Computed values

With r2SCAN molecular dynamics, we obtain for the Si primary knock-on atom (PKA) in O2Si (α-quartz structure, bonded to 4 O, 180-atom cell at 0 K, kicked about 3° off the line of one of its bonds, away from that neighbour, 66° from pointing at a bonded neighbour, 68° from the c axis, on a line that passes 1.4 Å from the Si atom 4.7 Å ahead, one trajectory after a recoil of 39.1 eV) a PKA displacement at t = 37.21 fs of 4.04 Å, a PKA displacement at t = 55.77 fs of 4.61 Å, a PKA displacement at t = 81.69 fs of 5.11 Å, a PKA displacement at t = 123.84 fs of 5.11 Å, a PKA displacement at t = 186.12 fs of 4.48 Å and a PKA displacement at t = 276.51 fs of 3.60 Å.
Calculations on Ba3Ge5 (Cmcm) (r2SCAN-relaxed structure, b < a < c) with HSE06 + Boltzmann transport with a constant mean free path (remark: the same calculation in r2SCAN missed its lab check; a component's sign depends on the scattering that is assumed) yield a weak-field ordinary Hall coefficient at 295 K with the magnetic field along the a axis of 3.98 ×10⁻¹⁰ m³/C, an initial slope dρ_H/dB of the ordinary Hall resistivity for B ∥ b at 295 K (negative if electron-like) of 4.92 ×10⁻¹⁰ m³/C, a low-field ordinary Hall coeff. (295 K, B ∥ c, n-type negative) of -2.79 ×10⁻¹⁰ m³/C and a directionally averaged low-field Hall coefficient R0 at T = 295 K of 2.04 ×10⁻¹⁰ m³/C.
Calculations on the second transition state in the aqueous cleavage of the Ga-P bond of Ga(OH)2(H2O)-PH2 (a cluster model of GaP) by HCl (3 further explicit waters, etchant at 1 mol/L, its parts already together, a path on which the metal first binds the new group; at this point: 3 H transfers) with B3LYP-D4/C-PCM yield a Ga–P_LG distance (LG: leaving group) of 2.369 Å and an abs(ν_imag) of 1112 cm⁻¹.
Calculations on Be at the Al position (Be_Al) in AlSb (F-43m) (optimal growth conditions for doping, Be at 0 eV and Al at -0.48 eV on a chemical-potential scale where the pure elements are 0) with r2SCAN+rVV10 with HSE06 band edges (remark: not checked against measurements) yield a formation energy E_f of the defect with charge -1 for a Fermi level at the top of the valence band of 0.97 eV and a formation energy ΔEf with the Fermi level at the center of the bandgap of 0.09 eV.
Calculations on H2O adsorbed on a full inhibitor layer of bis(dimethylamino)dimethylsilane (bound by SiMe2(NMe2)2 + H* → SiC4H12N* + C2H7N; 3.1 per nm²) on amorphous Ta2O5 with 4.7 OH per nm² (1.27 nm² cell) with r2SCAN+rVV10 (remark: one patch of a glass that a learned potential made; the slab has a lower form) yield a supercell dipole moment change due to adsorption, positive when the positive end points to the vacuum of -0.04 e Å, a ZPE correction to the adsorption energy of 0.11 eV and a harmonic adsorption entropy at 250 °C and 1 bar of -146 J/(mol K).
With r2SCAN, we obtain for interstitial C at the Σ11 (113)[1-10] symmetric tilt grain boundary in L12 Al3Sc (segregant areal density 0.9 nm^-2) a d_min(C-Al) of 2.03 Å, a d_min(C-Sc) of 2.20 Å, a Q_Bader of solute C of -3.22 e and a segregation-induced normal expansion of the grain boundary, relative to the undecorated boundary of 0.05 Å.
Calculations on the initial uptake of bis(cyclopentadienyl)dihydridomolybdenum with no inhibitor on bare Mo(110) versus β-Si3N4(0001) with 6.0 OH and 6.0 NH per nm² (P_prec = 10 Pa) with transition-state theory on optB88-vdW//r2SCAN+rVV10 (no better than guessing on published processes) (remark: r2SCAN+rVV10 missed its lab check on sticking probabilities; first steps on ideal surfaces, not a film's selectivity; the slab has a lower form; this approach missed its lab check on selectivity; uptake on Mo(110) may be too high) yield a decimal log of the ratio of uptake rates on Mo(110) and on OH-terminated Si3N4 at 150 °C of 11.3, a decimal log of the ratio of uptake rates on Mo(110) and on OH-terminated Si3N4 at 250 °C of 9.9 and a decimal log of the ratio of uptake rates on Mo(110) and on OH-terminated Si3N4 at 350 °C of 8.9.
With ωB97M(2)//PBE0-D3(BJ), we obtain for the gas-phase reaction Ta(vinyl)Cl4 → TaHCl4 + C2H2 (remark: not checked against measurements) a reaction enthalpy at 298 K of 170.5 kJ mol⁻¹.